First-principles data

AlP [F-43m], Cd on Al's site at the Al core of the 30° Shockley partial, Burgers vector 1/6⟨112⟩, line along ⟨110⟩, glide plane (111), core structure: glide set, with its core atoms paired along the line, one defect per 15.5 Å of line | HSE06 on r2SCAN geometries (remark: the same calculation in r2SCAN missed its lab check in Si; includes the potential of a charged line, which depends on the cell) | segregation energy to the dislocation with EF at VBM + 1.21 eV, sign chosen so that positive means attraction: 1.34 eV | segregation energy to the dislocation with EF at VBM + 2.28 eV, sign chosen so that positive means attraction: 0.17 eV
AlN(0001), with three F for every four top Al atoms, after adsorbing 6.0 HF per nm², 1.00 nm² cell | r2SCAN+rVV10 (remark: a rebuilt layer, which a real surface needn't reach; from a provisional projection; the polar slab has an unscreened field) | mean ICOHP of the intact back bonds to F, N before the modification (lifted surface Al bonded to 2 F of the added atoms): -5.48 eV | mean ICOHP of the intact back bonds to F, N after the modification (lifted surface Al bonded to 2 F of the added atoms): -4.80 eV
fluorinated monoclinic HfO2(-111), with 18.3 F per nm², surface Hf atom (bonded to 3 O and 4 F, and to Cl of the adsorbate; 2.1 Å below the adsorbate-free surface's top heavy atom) beside intact adsorbed AlMe2Cl, coverage 0.76 per nm² | r2SCAN on r2SCAN+rVV10 geometries (remark: the surface is metastable, as it has a lower form; a bond of the surface opens; less sure, as electrons probably drifted into a level that the hole pulls down) | Bader charge on core-ionised Hf, counting the hole's positive charge: 2.79 e
reaction Mo(CH2CHCH2)Cp(CO)2* → Mo(CH2CCH2)Cp(CO)2* + H* on Mo(321) precovered with 1.8 CH2CHCH2 per nm², 1.67 nm² cell | rev-vdW-DF2 (remark: this method missed its lab check on clean surfaces' barriers; the layer rearranges into a higher form than its reference, and a lower one may exist; an adsorbate's ring lies on the surface, and has nearly left its metal; the search may have missed a lower arrangement of the layer) | forward activation barrier from the adsorbed reactant: 1.01 eV
the reaction SiH2Cl2* → SiHCl2* + H* on Sc/Si-terminated ScSi(010) (axes c < a < b) | harmonic transition-state theory on rev-vdW-DF2 (remark: this method missed its lab check on barriers; a much lower path may exist; it probably has a faster way to split; DFT didn't follow the whole path; a reactant or product has no intact minimum) | log10 k_fwd (s⁻¹) at 200 °C: -4.4 | log10 k_fwd (s⁻¹) at 300 °C: -1.4 | log10 k_fwd (s⁻¹) at 400 °C: 0.7 | log10 of the reactive sticking coefficient at 300 °C: 0.0
bixbyite In2O3, F_O-C_O complex, charge 0, spin 1/2, about C1 symmetry, nucleus: O with 4 In at 2.13 to 2.22 Å, 3.42 Å from the atom with the most spin | HSE06 hybrid DFT (remark: this charge is never the stable one) | PAW-sphere p spin population of the atom: 0.025 electrons
protolytic elimination of CH4 from SiI(CH3)3 + HI to form SiI2(CH3)2 in the gas phase | transition-state theory with Eckart tunneling on CCSD(T)//ωB97X-D3(BJ) (remark: the same calculation in ωB97M-V missed its lab check on rates; its basis overbinds saddles with such heavy atoms, so the barrier is probably too low) | decadic logarithm of the reaction rate constant in cm³ per molecule per second at 100 °C in the high-pressure limit: -36.2 | decadic logarithm of the reaction rate constant in cm³ per molecule per second at 200 °C in the high-pressure limit: -31.4 | decadic logarithm of the reaction rate constant in cm³ per molecule per second at 300 °C in the high-pressure limit: -28.3 | decadic logarithm of the reaction rate constant in cm³ per molecule per second at 400 °C in the high-pressure limit: -26.1
orthorhombic GeAsSe [Pnna, #52], Bi_Se defect, with the pure elements as reservoirs | rev-vdW-DF2 with HSE06 band edges (remark: not converged with the cell's size; not checked against measurements) | formation energy (EF = Eg/2): 1.41 eV | energetically most favorable charge state, Fermi level halfway between VBM and CBM: 0.00 e
hexafluorobutadiene adsorbed on 4H-SiC(0001), with one H on each top Si atom, coverage 1.02 per nm², intact | r2SCAN+rVV10 | adsorption-induced deformation energy of the surface: 0.00 eV | ΔE_def of the adsorbate: 0.06 eV | interaction term of the adsorption energy, with adsorbate and surface in their deformed geometries: -0.41 eV | Ec^nl contribution to E_ads: -0.31 eV
MgZn7Se8 [F-43m], Nb on Mg's site, an ordered alloy | r2SCAN meta-GGA | nearest-neighbour distance dNN of Nb (neighbour: Se), charge +3: 2.41 Å | Nb off-site displacement, q = +3: 0.03 Å | nearest-neighbour distance dNN of Nb (neighbour: Se), charge +2: 2.48 Å | Nb off-site displacement, q = +2: 0.03 Å | nearest-neighbour distance dNN of Nb (neighbour: Se), charge +1: 2.54 Å | Nb off-site displacement, q = +1: 0.02 Å
a-SiO2/1L-MoS2 heterostructure, S atom (bonded to 3 Mo at 2.37 to 2.38 Å; 2.8 Å from the defect's centre; 1.5 Å into the monolayer MoS2 from the interface) at an S vacancy with added 2 F (charge -1; spin moment 1 μB; 0.7 Å into the monolayer MoS2 from the interface) in a stack | PBEsol ΔSCF on HSE06+D3(BJ) geometries (remark: atoms' shifts narrowly missed their lab check; one small model of the interface; the mean of any spin-split line; includes a wider rearrangement of the stack; atoms move off their sites) | S 2p XPS shift relative to the mean line of pristine monolayer MoS2: -0.32 eV
gas-phase oxidative addition Rh(EtCp) + PH3 → RhH(EtCp)(PH2) | ωB97M-V//ωB97X-D3(BJ) (remark: this method missed its lab check on activation energies) | enthalpy of the transition state at 298 K relative to the separated reactants for step 2 of 2 on the triplet pathway: -101.2 kJ/mol